Simulation summary

an interstitial O2 molecule in amorphous InGaZnO4 of low density (5.53 g/cm³), mean over sites beside voids by DFT-r2SCAN (remark: a learned potential made the glass; not checked against measurements, and a related check on crystals missed) => effective correlation energy U 0.10 eV
O vacancy near where SiO2 meets the (11-20) face of 4H-SiC, layer: amorphous SiO2, distance from interface 2: 1.7 Å, bonded atoms: 2 Si by HISS (remark: one site in one model; the carrier is trapped on other atoms nearby; the defect moves or rebonds away from this site; the same calculation in HSE06 missed its lab check) => effective correlation energy U (charge -1) 0.39 eV
interstitial H near the interface of amorphous HfO2 on amorphous InGaZnO4, 0.3 Å into the amorphous HfO2 from interface 1, bonded to 1 O at charge +1, bonded to 1 In + 1 Zn at charge -1 by TASK (remark: one site in one model; its depth differs with its charge; the same calculation in HSE06 missed its lab check) => effective correlation energy U (charge 0) -5.35 eV
O-site N in amorphous In-Zn mixed oxide ([In]:[Zn] = 5:1), at an O site with original In–O bond lengths of 2.09, 2.10 and 2.16 Å by HSE06 (relaxed in HSE06) (remark: a learned potential made the glass; not checked against measurements, and a related check on crystals missed; one site in one model; may include the glass's own relaxation) => effective correlation energy U -1.09 eV
interstitial O atom in the vicinity of the a-Al2O3/a-InGaZn4O7 interface, 1.4 Å deep in a-Al2O3 from interface 2, coordination 2 Al + 1 In (q = +1), 2 Al + 1 In (q = -2) by DFT-r2SCAN (remark: one site in one model; the defect moves or rebonds away from this site; its depth differs with its charge; the same calculation in HSE06 missed its lab check) => effective correlation energy U (charge -1) -0.36 eV
near-interfacial oxygen vacancy in the SiO2/Si(111) system, layer: amorphous SiO2, distance from interface 2: 2.5 Å, bonded atoms: 2 Si by TASK (remark: one site in one model; a lower state of another sort isn't counted; the same calculation in HSE06 missed its lab check) => effective correlation energy U (charge +1) -3.15 eV
an As vacancy near the interface of Al2O3 on cation-terminated In0.5Ga0.5As(001), 1.9 Å into the In0.5Ga0.5As from interface 2, the lower cation-terminated (001) face of In0.5Ga0.5As against Al2O3, at a site bonded to 2 Ga + 2 In by DFT-HSE06 (remark: one site in one model; the defect moves or rebonds away from this site; includes a wider rearrangement of the stack; this method missed its lab check) => effective correlation energy U (charge -2) -0.85 eV
interstitial O atom in the vicinity of the a-HfO2/a-InGaZn4O7 interface, 0.5 Å into the amorphous InGaZn4O7 from interface 1, bonded to 1 Ga + 1 Hf + 1 O at charge 0, bonded to 1 Ga + 1 Hf + 2 Zn at charge -2 by DFT-r2SCAN (remark: one site in one model; the same calculation in HSE06 missed its lab check) => effective correlation energy U (charge -1) -0.05 eV
V_O defect in the interface region of a-Al2O3 on a-SiO2, layer: amorphous SiO2, distance from interface 1: 4.7 Å, bonded atoms: 2 Si by DFT-HSE06 (remark: one site in one model; a lower state of another sort isn't counted; this method missed its lab check) => effective correlation energy U (charge +1) -2.85 eV
a-InGaZnO (In:Ga:Zn = 1:4:1) with one O atom replaced by N, at an O site with original Ga–O bond lengths of 1.85, 1.91 and 2.01 Å by DFT-r2SCAN (remark: a learned potential made the glass; not checked against measurements, and a related check on crystals missed; a single hole may be bound too weakly; one site in one model) => effective correlation energy U -0.18 eV
self-localized holes in the peroxide configuration (q = +2) in an amorphous In-Ga-O network with 1 In to every 2 Ga, localized within a few Å of an O site at the valence band maximum, originally coordinated by three Ga at 1.84, 1.87 and 1.89 Å by HSE06 (relaxed in HSE06) (remark: a learned potential made the glass; not checked against measurements, and a related check on crystals missed; one site in one model) => effective correlation energy U -0.95 eV
interstitial O2 in amorphous InGaZnO_x (In:Ga:Zn = 2:1:2), at the edge of a void, settling at charge 0 as a triplet O2 molecule attached by a 2.36 Å O–Zn bond, the remaining O having zero metal coordination by HISS (remark: a learned potential made the glass; not checked against measurements, and a related check on crystals missed; one site in one model) => effective correlation energy U 0.12 eV